r2SCAN gives As2 Ga2 In1 Sb1 [P3m1, #156] a softest optical mode frequency at q = 0 (negative if unstable) of 41.78 cm⁻¹.

PBE gives SnSi3 [R3m] (on the lattice of GeSi3) a softest optical mode frequency at q = 0 (negative if unstable) of 49.26 cm⁻¹.

MACE-MPA-0 (machine-learned potential) predicts that Be1 Cd2 O3 [Imm2, #44] has a softest optical mode frequency at q = 0 (negative if unstable) of 69.41 cm⁻¹.

PBE+D3 predicts that alpha-Mg$_{3}$Sb$_{2}$ has a softest optical mode frequency at q = 0 (negative if unstable) of 74.10 cm⁻¹.

PBE+D3(BJ) gives ordered Hf$_{0.5}$Zr$_{0.5}$S$_{2}$ [P2/m, #10] (-2% biaxial strain in the (100) plane) a softest optical mode frequency at q = 0 (negative if unstable) of 67.42 cm⁻¹.

MACE-MPA-0+D3(BJ) (machine-learned potential) gives In1 O4 Sc1 Zn1 [R3m, #160] a softest optical mode frequency at q = 0 (negative if unstable) of 76.87 cm⁻¹.

PET-MAD-S 1.6 (machine-learned potential) predicts that La1 Pd2 Sn1 [P4/mmm, #123] has a softest optical mode frequency at q = 0 (negative if unstable) of -43.28 cm⁻¹.

r2SCAN gives MoN [P63/mmc] (-2.4% biaxial strain in the (0001) plane, other dimensions held) a softest optical mode frequency at q = 0 (negative if unstable) of 124.0 cm⁻¹.

r2SCAN predicts that ordered AlP$_{0.5}$As$_{0.5}$ [P3m1, #156] (+1% biaxial strain in the (0001) plane) has a softest optical mode frequency at q = 0 (negative if unstable) of 53.02 cm⁻¹, a one-third of the trace of the high-frequency dielectric tensor of 7.803, a long-wavelength refractive index n$_{∞}$ averaged over polarisation directions of 2.793 and an optical birefringence (extraordinary minus ordinary) of -0.018.

PBEsol gives ordered Sn$_{0.5}$Si$_{0.5}$O$_{2}$ [Cmmm, #65] (-0.5% biaxial strain in the (001) plane) a softest optical mode frequency at q = 0 (negative if unstable) of 131.1 cm⁻¹.

LDA gives 4H-ZnS [P6$_{3}$mc, #186] a softest optical mode frequency at q = 0 (negative if unstable) of 49.59 cm⁻¹.

PET-OMat-S (machine-learned potential) gives ThGa2 [P6/mmm] (-0.75% biaxial strain in the (0001) plane) a softest optical mode frequency at q = 0 (negative if unstable) of 64.57 cm⁻¹.

PBEsol predicts that cubic ZrO$_{2}$ [Fm$\bar{3}$m, #225] has a softest optical mode frequency at q = 0 (negative if unstable) of 246.7 cm⁻¹.

r2SCAN predicts that La1 Lu2 O6 Y1 [P4/mmm, #123] has a softest optical mode frequency at q = 0 (negative if unstable) of -247.0 cm⁻¹.

MACE-MPA-0 (machine-learned potential) gives ordered FeSn$_{0.5}$Si$_{0.5}$ [P$\bar{6}$m2, #187] a softest optical mode frequency at q = 0 (negative if unstable) of 69.20 cm⁻¹.

PBE predicts that Bi1 O3 Ru1 [R3c, #161] has a softest optical mode frequency at q = 0 (negative if unstable) of 73.49 cm⁻¹.

rVV10 gives ordered W$_{0.5}$Mo$_{0.5}$Se$_{2}$ [P$\bar{6}$m2, #187] a softest optical mode frequency at q = 0 (negative if unstable) of 22.66 cm⁻¹.

PBEsol predicts that MnFe3 [Pmm2] has a softest optical mode frequency at q = 0 (negative if unstable) of 167.7 cm⁻¹.

GFN1-xTB (tight binding) gives ordered Ga$_{0.75}$Al$_{0.25}$As [P3m1, #156] (+1.2% uniaxial strain along [0001]) a softest optical mode frequency at q = 0 (negative if unstable) of 40.06 cm⁻¹.

PET-MAD-S 1.6 (machine-learned potential) gives F12 Pd1 Pt1 Rb4 [R$\bar{3}$m, #166] a softest optical mode frequency at q = 0 (negative if unstable) of 35.37 cm⁻¹.

PBE predicts that CdZnSe2 [P3m1] (on the lattice of CdZnS2) has a softest optical mode frequency at q = 0 (negative if unstable) of 17.89 cm⁻¹.

AM05 gives a sheet of NbSe2 a softest optical mode frequency at q = 0 (negative if unstable) of 125.8 cm⁻¹.

CHGNet 0.3.0 (machine-learned potential) gives I1 Na1 O4 [I4$_{1}$/a, #88] (-2.4% uniaxial strain along [110]) a softest optical mode frequency at q = 0 (negative if unstable) of 83.45 cm⁻¹.

PET-OMAD-S (machine-learned potential) gives a 2D form of In1 S1 (+1.5% uniaxial strain in its plane, at right angles to a shortest lattice vector, other dimensions held) a softest optical mode frequency at q = 0 (negative if unstable) of 37.06 cm⁻¹.

SevenNet-l3i5 (machine-learned potential) gives C1 Hf1 Mo1 N1 [R3m, #160] a softest optical mode frequency at q = 0 (negative if unstable) of 121.8 cm⁻¹.

PBE predicts that zinc-blende ZnSe [F-43m] (-3% biaxial strain in the (001) plane) has a softest optical mode frequency at q = 0 (negative if unstable) of 202.2 cm⁻¹.

SevenNet-0+D3(BJ) (machine-learned potential) gives K1 Nb1 O6 Sb2 [P4mm, #99] a softest optical mode frequency at q = 0 (negative if unstable) of -149.2 cm⁻¹.

PBEsol gives ordered In$_{0.5}$Al$_{0.5}$Sb [R3m, #160] (on the lattice of GaAlSb2) a softest optical mode frequency at q = 0 (negative if unstable) of 23.07 cm⁻¹.

MACE-MPA-0 (machine-learned potential) predicts that Hf1 N6 Nb4 Ta1 [P3m1, #156] has a softest optical mode frequency at q = 0 (negative if unstable) of 66.12 cm⁻¹.

PET-OMat-S (machine-learned potential) gives Co6 Nb1 W1 [P$\bar{6}$m2, #187] a softest optical mode frequency at q = 0 (negative if unstable) of 113.1 cm⁻¹.

LDA gives zinc-blende InAs [F$\bar{4}$3m, #216] (-1.6% biaxial strain in the (001) plane) a softest optical mode frequency at q = 0 (negative if unstable) of 217.8 cm⁻¹.

r2SCAN gives Au1 Sc1 Zn2 [Fm$\bar{3}$m, #225] (on the lattice of AuAgZn2) a softest optical mode frequency at q = 0 (negative if unstable) of 125.5 cm⁻¹.